formula; symmetry; theory; refractive index at long wavelengths; electronic permittivity; refractive index at 589 nm; birefringence at long wavelengths; birefringence at 589 nm; Abbe number; experimental value
BiBaO₃; R3; r2SCAN shifted to the HSE06 gap; 2.14; 4.58; 2.28; 0.130; 0.211; 6.6; BiBaO3 (C2/m): electronic permittivity = 5.7